Calculated properties

* Zr2Ru3SiTe (R3m): revTPSS density 8.89 g/cm³
* AlB3O6 (Pnma): r2SCAN density 2.39 g/cm³, energy above competing phases 157 meV/atom, cohesive energy 6.49 eV/atom
* GaNbO4 (C2/m): r2SCAN+rVV10 density 5.06 g/cm³, energy above competing phases 22 meV/atom, cohesive energy 6.11 eV/atom
* HfSe (P-6m2): r2SCAN density 11.06 g/cm³, energy above competing phases -61 meV/atom, cohesive energy 5.78 eV/atom, states at Fermi level 0.06 per eV per atom